First-principles data

rev-vdW-DF2 run on BiAs₇O₁₂ (P1, No. 1) finished: density = 5.075 g/cm³, mean distance to the nearest neighbour = 1.840 Å, lattice constant a = 5.468 Å, lattice constant b = 6.867 Å, lattice constant c = 8.064 Å, mean distance from the As site to its first shell of neighbours = 2.080 Å
rev-vdW-DF2 run on Re₅S₂Se₄Te₄ (P3m1, No. 156) finished: density = 9.520 g/cm³, mean distance to the nearest neighbour = 2.574 Å, lattice constant a = 3.259 Å, lattice constant c = 34.54 Å, mean distance from the Re site to its 6 nearest neighbours = 2.607 Å